Simulation summary

Q: What does r²SCAN+rVV10 give for the (001) surface of BiGe3Te6 (space group P21/m) (remark: perhaps lowered by a distortion)?
A: The specific surface energy is 0.3 J/m2.

Task: estimate the r2SCAN result for the orthorhombic PbZrO$_3$ (010) surface.
Answer: specific surface energy 1.1 J/m2

Q: What does PBEsol give for the Zr$_5$CuIn$_3$ (10$\bar{1}$1) surface (space group P$\bar{6}$2m, No. 189)?
A: The specific surface energy is 1.7 J/m2.

Q: What does r²SCAN+rVV10 give for the BaTe$_2$F$_{10}$ (40$\bar{1}$) surface (space group C2/c, No. 15)?
A: The specific surface energy is 0.3 J/m2.

Q: What does r2SCAN give for the (01-15) surface of In2Ti5N3 (space group R-3m)?
A: The specific surface energy is 1.6 J/m2.

Task: estimate the r²SCAN+rVV10 result for the (120) surface of AgCd2GaS4 (space group Pmn21).
Answer: specific surface energy 0.5 J/m2

Q: What does r²SCAN+rVV10 give for the (110) surface of BaS (space group Pm-3m)?
A: The specific surface energy is 0.7 J/m2.

Task: estimate the r2SCAN result for orthorhombic Ag2HgGeO4(011) (space group Fmm2, #42).
Answer: specific surface energy 0.6 J/m2

Q: What does r2SCAN give for the Cd$_2$UO$_5$ (11$\bar{2}$) surface (space group C2/c, No. 15) (remark: perhaps lowered by a distortion)?
A: The specific surface energy is 0.7 J/m2.

Q: What does r²SCAN+rVV10 give for the Pd$_2$SnTe (11$\bar{2}$2) surface (space group P$\bar{6}$m2, No. 187)?
A: The specific surface energy is 1.0 J/m2.

Task: estimate the r2SCAN result for the TiTa$_3$C$_4$ (010) surface (space group Cmmm, No. 65).
Answer: specific surface energy 1.7 J/m2

Q: What does r2SCAN give for the Rb$_2$SiS$_3$ (110) surface (space group C2/m, No. 12)?
A: The specific surface energy is 0.2 J/m2.

Q: What does r²SCAN+U give for the Cr$_3$(PO$_4$)$_2$ (10$\bar{2}$) surface (space group P2$_1$/c, No. 14)?
A: The specific surface energy is 0.7 J/m2.

Task: estimate the r2SCAN result for the (20-21) surface of Zr3AsTe3 (space group P63/m).
Answer: specific surface energy 0.8 J/m2

Q: What does r2SCAN give for the Na$_2$O$_2$ (10$\bar{1}$2) surface (space group P$\bar{6}$2m, No. 189) (remark: may be polar)?
A: The specific surface energy is 0.8 J/m2.

Task: estimate the r2SCAN result for the TiP (10$\bar{1}$0) surface (space group P6$_3$/mmc, No. 194).
Answer: specific surface energy 1.4 J/m2